Crystal  System  Functional  Enthalpy of mixing from the two-dimensional end members W2MoS3Se3 and W2MoTe3Se3 of the same structure type [meV/atom]
MoW2Te2SSe3  2D slab  PBE  0.589
W2MoTeS2Se3  sheet  Stillinger-Weber (force field)  -13.41